Calculated properties

Rb2KBa2W2O8(AsO4) [#2]; r2SCAN0; calculated Eg^dir 6.51 eV
Ag5Pb2O6 [#162]; DFT (r2SCAN); ρph(300 K) along the best-conducting direction (r2SCAN) 41.20 μΩ cm; ratio of the largest to the smallest principal resistivity calculated with r2SCAN 1.91; phonon contribution to the resistivity at 77 K (Ziman formula, r2SCAN meta-GGA) 5.54 μΩ cm; temperature coefficient of resistivity (TCR) due to electron-phonon scattering at 300 K, calculated with r2SCAN 0.414 % per K; τ_Drude(300 K) 17.0 fs; Drude plasma frequency calculated with r2SCAN 2.43 eV
ordered ScGa0.5Al0.5 [#225], (111) face; r2SCAN+rVV10; specific surface energy 1.52 J/m^2
Mg5PdSi [#123], (101) face; DFT (r2SCAN); specific surface energy 0.79 J/m^2
Fe4Al3 [I4/mmm], (001) surface; DFT (r2SCAN); workfunction 3.89 eV
MgAl3NOF12 [#8], (010) face; r2SCAN+rVV10; specific surface energy 0.77 J/m^2
K4Cu2O3 [C2/c]; r2SCAN+U; formation energy -1.14 eV per atom
K2Ge2TaNbO10 [#2]; GW (G0W0 from r2SCAN); calculated energy band gap 5.32 eV
Li2ZnSeS [#156]; DFT (r2SCAN); ε(0) 12.9
Ag2MnO3 [#12]; DFT (r2SCAN); bulk modulus B 140 GPa
Y3InO4Br2 [#123]; hybrid DFT (HSE06); calculated energy band gap 1.91 eV
MgAl3GeN5 [#31]; r2SCAN, of the electrons alone, at long wavelengths; birefringence Δn 0.044; index of refraction 2.091
YGe2Si6O [#166], (0001) face; DFT (r2SCAN); ionization potential 3.00 eV
RuAl2 [#139]; Boltzmann transport in two models of scattering (r2SCAN's bands fitted to HSE06's, with spin-orbit coupling); two-signed thermoelectric power at T = 600 K -211 μV/K
Cu2WTe4 [#121]; r2SCAN+rVV10; crystallographic density Dx 7.01 g/cm^3; energy relative to competing phases 34 meV per atom; cohesive energy (E_coh) 3.87 eV per atom
Y3InC2 [#59]; DFT (r2SCAN); bulk modulus B 64 GPa